NaSc₂BiO₆ (R3, rhombohedral), at p = 8 GPa by r2SCAN meta-GGA (remark: without LO-TO splitting) → maximum zone-center phonon frequency (no LO-TO splitting) 691 cm⁻¹
ordered Hg₀.₂Zn₀.₈S₀.₄Se₀.₆ (R3m, rhombohedral) by GGA-PBEsol (remark: without LO-TO splitting) → maximum zone-center phonon frequency (no LO-TO splitting) 326 cm⁻¹